r²SCAN on HSE06 geometries predicts that a native zirconium interstitial in m-O$_2$Zr (charge -1, spin 1/2, about C1 symmetry, nucleus: Zr with 7 O at 2.10 to 2.36 Å and 1 Zr at 2.63 Å, 5.11 Å from the atom with the most spin) (remark: not checked against measurements) has a quadrupolar coupling constant of ⁹¹Zr of 40.2 MHz.